Calculations on Rh$_{8}$Zn$_{5}$B$_{4}$ [#65] (r2SCAN structure, axes c < a < b) with HSE06 + Boltzmann transport with a constant mean free path (remark: the same calculation in r2SCAN missed its lab check; so anisotropic that a polycrystal's value can lie far from the mean) yield an apparent carrier density from the size of the mean Hall coefficient at 295 K of 4.06 ×10²² cm⁻³ and a Hall mobility at 295 K per nm of mean free path of 0.845 cm²/(V s).
Calculations on ScRh$_{6}$P$_{4}$ [#174] (r2SCAN structure) with LAK + Boltzmann transport with a constant mean free path (remark: the same calculation in r2SCAN missed its lab check; so anisotropic that a polycrystal's value can lie far from the mean) yield an apparent carrier density from the size of the mean Hall coefficient at 295 K of 2.80 ×10²² cm⁻³ and a Hall mobility at 295 K per nm of mean free path of 0.694 cm²/(V s).